Calculated properties

PBEsol (partly with r2SCAN force constants) + T-matrix and Boltzmann transport run on zinc-blende SiC, copper atom occupying a carbon lattice site, charge +2, 1 unpaired electron, no free-carrier scattering, 1e20 defects/cm³ (remark: the same calculation in r2SCAN missed its lab check on dopants that give free carriers; the defect's scattering is probably a little low; leaves out scattering by the defect's spin or reorientation; may not be converged in the phonon mesh; rough, as its electronic state depends on the k-points; sensitive to a small gap between the defect's levels) finished: κ_lat at 300 K with the defect modeled as a pure force-constant perturbation = 154 W m-1 K-1